Calculated properties

wurtzite indium phosphide, neutral In on the P site (InP), 36-atom cell by DFT (PBE) (remark: doubtful) => net magnetic moment of the simulation cell (spin only) 0.249 μ_B, maximum local spin moment 0.035 μ_B